GaAl2B3N6 in P-6m2, #187 by rVV10 => conduction-band effective mass 0.81 mₑ
BiInSe2Te in R3m by PBE+D3(BJ) => compression modulus 37 GPa
ScGa2Y3N6 in Cm by DFT-PBEsol => ρ 5.048 g cm⁻³, ⟨dNN⟩ 2.058 Å, lattice parameter a 12.19 Å, lattice constant b 3.565 Å, c-axis lattice parameter 8.165 Å, angle β between the conventional lattice vectors a and c 97.09 degrees
NbWAl10 in R-3, #148 by PET-OMAD-S (machine-learned potential) => G_VRH 88.67 GPa, Young's modulus E in the Hill approximation 212.7 GPa, single-crystal elastic constant C11 210.5 GPa, single-crystal elastic constant C12 49.99 GPa, single-crystal elastic constant C13 73.65 GPa, single-crystal elastic constant C33 256.0 GPa